Computed values

r2SCAN on HSE06 geometries run on bixbyite In2O3 [Ia-3], complex formed by an Al substitutional on In and a Mo substitutional on In, charge +1, spin 1, on the In site with 6 O at a mean 2.18 Å and the In site with 6 O at a mean 2.19 Å, about C1 symmetry, nucleus: In with 6 O at 2.11 to 2.28 Å, 3.37 Å from the atom with the most spin finished: NQCC of ¹¹⁵In = -92.0 MHz, Voronoi spin population of the atom = 0.007 electrons